Computed values

Sn2TcO6 in P42/mnm / r2SCAN / computed smallest valence-to-conduction band separation at the same k-point: 1.10 eV
RbCuCoS2 in I-4m2 / r2SCAN / volume: 20.6 Å³/atom
MnFeGe in P4/nmm / PBE / magnetization M: 1.63 μB per atom
NpRu2Si2 in I4/mmm / PBE / calculated density: 9.85 g/cm^3 / energy relative to the most stable decomposition products: -58 meV per atom / atomization energy per atom: 6.16 eV per atom
FeLaSb6Th2 in C2, double counting: fixed, kelvin: 600 / PBEsol+DMFT at 600 K with a fixed double counting / DMFT magnetic-ion character of the band-edge states (lesser of the two edge values, 0 if there is no gap or a broad band defines it): 0.0 %
Li2TcO3 in C2/m / r2SCAN linear response / linear-response Curie–Weiss temperature ΘCW: -1248 K
Ag2GePbS4 in Pmn21 / r2SCAN / −ΔE_rxn for O2 uptake: 4.09 eV per molecule / relative mass taken up as O2 in the first step: 1.3 %
double perovskite cesium silver antimony chloride / HSE06 / enthalpy of formation: -1.39 eV per atom
AgHg2InTe4 in I-42m / r2SCAN+rVV10 / calculated density: 6.91 g/cm^3 / energy relative to the most stable decomposition products: 1 meV per atom / atomization energy per atom: 2.41 eV per atom
BaSnN2 in I-42d / r2SCAN / calculated density: 6.36 g/cm^3 / energy relative to the most stable decomposition products: 82 meV per atom / atomization energy per atom: 4.16 eV per atom
AgGd2O4 in Cmce / r2SCAN (remark: the crystal is unstable) / O2 release energy: 0.72 eV per molecule
CrI3Tl in C2/c / r2SCAN / enthalpy of formation: -0.64 eV per atom